According to PET-OMat-S (machine-learned potential), a neutral aluminum vacancy (site 2 of 2) in GaAl2As3 [#156] (supercell size: 24 atoms, reference: pure elements) has a defect formation energy of 3.68 eV. At the PBE level, a neutral antimony vacancy in half-Heusler NbFeSb (supercell size: 24 atoms, reference: pure elements) (remark: doubtful: it includes the strain energy of another functional's geometry) shows a defect formation energy of 5.18 eV. At the MACE-MPA-0 (machine-learned potential) level, a neutral zirconium-on-titanium antisite defect in Sr3ZrTi2O9 [#164] (supercell size: 30 atoms, reference: pure elements) shows a defect formation energy of 0.01 eV. At the PBE+D3(BJ) level, a neutral oxygen vacancy in NaCuO [#139] (supercell size: 36 atoms, reference: pure elements) (remark: doubtful: it includes the strain energy of another functional's geometry) shows a defect formation energy of 4.05 eV. According to r2SCAN, a neutral silicon-on-chromium antisite defect in high-temperature clinopyroxene LiCrSi2O6 (supercell size: 40 atoms, reference: pure elements) (remark: doubtful) has a defect formation energy of 1.18 eV. At the PBEsol level, a neutral germanium vacancy in ZnGeN2 [#160] (-0.8% biaxial strain in the (0001) plane of the ordered structure, 28-atom supercell, referenced to the pure elements) shows a defect formation energy of 4.75 eV. According to PBEsol, a neutral scandium-on-indium antisite defect in Sc2Ni2In [#127] (supercell size: 30 atoms, reference: pure elements) has a defect formation energy of 0.59 eV. At the MACE-MPA-0 (machine-learned potential) level, a neutral zinc vacancy in ZnCdTi2O6 [#146] (supercell size: 40 atoms, reference: pure elements) shows a defect formation energy of 3.95 eV. According to PBEsol, a neutral selenium vacancy in Mg2Zn2S3Se [#156] (supercell size: 32 atoms, reference: pure elements) has a defect formation energy of 3.59 eV. At the revPBE+D3(BJ) level, a neutral lutetium vacancy in LuF3 [#165] (fluorine-rich, 24 atoms/cell) (remark: doubtful: it includes the strain energy of another functional's geometry) shows a defect formation energy of 2.37 eV. According to PBEsol, a neutral iron vacancy in Fe2CoNi [#123] (supercell size: 32 atoms, reference: pure elements) has a defect formation energy of 1.15 eV. At the SevenNet-l3i5 (machine-learned potential) level, a neutral O vacancy (3-fold site) in Ga3PO7 [R3m] (33-atom cell, from the pure elements) shows a defect formation energy of 4.62 eV. At the PBEsol level, a neutral Ge vacancy (site 4 of 7) in Ge7Si3 [R3m] (30-atom cell, Ge-rich) (remark: doubtful: it includes the strain energy of another functional's geometry) shows a defect formation energy of 2.70 eV. At the r2SCAN level, a neutral antimony-on-bismuth antisite defect in Bi3Sb5 [#160] (bismuth-rich, 32 atoms/cell) (remark: doubtful: it includes the strain energy of another functional's geometry) shows a defect formation energy of 0.06 eV. At the SevenNet-l3i5 (machine-learned potential) level, a neutral germanium-on-silicon antisite defect (site 3 of 5) in ordered Ge0.375Si0.625 [#156] (silicon-rich, 32 atoms/cell) shows a defect formation energy of -0.19 eV. At the rVV10 level, a neutral S vacancy (site 3 of 4) in Mo3WS8 [Imm2] (24-atom cell, from the pure elements) shows a defect formation energy of 3.14 eV.